First-principles data

Compound  Symmetry  Method  Largest spin moment on one atom [μB]
ordered MnS0.5Se0.5  R-3m  DFT-PBEsol  3.908
Gd3Cu11B4  P6/mmm  PBE+U  7.030
HgMn2O4 (mercury manganese oxide)  C2/c  DFT-PBE  3.539
V2AsO5  I41/amd  DFT (r2SCAN)  2.280